Calculated properties

| compound | symmetry | case | observed | theory | result |
|---|---|---|---|---|---|
| zinc-blende gallium nitride | No. 216 | (110) facet, slab thickness = 6.4 Å | GaN (P63mc): ionisation energy 7.5 eV (p-type; sum of electron affinity and band gap) | BLYP | ionization energy 5.6 eV |
| RuOCl2 | - | Fe substituting for Ru in a sheet, under -1% of biaxial strain in its plane, 25% Fe | - | PBE | height between the outermost atoms 3.325 Å; mean distance from the doped site to its 2 nearest neighbours 1.793 Å; change in area per atom 0.000 % |
| ZrSSe | No. 8 | free-standing 2D crystal, thickness 1 layer | - | rVV10 | mean distance to the nearest neighbour 2.624 Å; height between the outermost atoms 3.243 Å; lattice constant a 6.515 Å; lattice constant b 7.538 Å |
| Mg₂Zn₄S₃Te₃ | No. 8 | Au-on-Zn substitution (next to 1 S and 3 Te), 1 of 12 replaced | - | r2SCAN | lattice constant a 7.097 Å; lattice constant b 12.41 Å; lattice constant c 6.848 Å; mean distance from the doped site to its 4 nearest neighbours 2.711 Å; change in volume per atom -0.304 % |